First-principles data

At the r2SCAN level, orthorhombic InLa2Si (space group Amm2, orthorhombic) shows a N(EF) of 0.47 per eV per atom and a bare electronic specific heat coefficient γ of 4.40 mJ/(mol K²). According to r2SCAN, tetragonal Ga2MgSr2 (space group P4/mbm, tetragonal) has a N(EF) of 0.73 per eV per atom and a bare electronic specific heat coefficient γ of 8.65 mJ/(mol K²). According to r2SCAN, monoclinic Mg4ScY (space group C2/m, monoclinic) has a N(EF) of 0.75 per eV per atom and a bare electronic specific heat coefficient γ of 10.62 mJ/(mol K²). At the r2SCAN level, monoclinic Mg2Ca8Sr (space group C2/m, monoclinic) shows a N(EF) of 0.80 per eV per atom and a bare electronic specific heat coefficient γ of 20.7 mJ/(mol K²). According to r2SCAN+rVV10, monoclinic AuPtY4Se2 (space group P2/m, monoclinic) has a N(EF) of 0.38 per eV per atom and a bare electronic specific heat coefficient γ of 7.12 mJ/(mol K²).